Calculated properties

Task: estimate the optB88-vdW//rev-vdW-DF2 result for the reaction cyclo[C(CH2CH3)CH2CH2CH2CH2]* → cyclo[C(CH2CH3)CH2CH2CH2CH]* + H* on Ru(0001) (remark: not checked against measurements).
Answer: reaction energy for separately adsorbed reactants and products -0.65 eV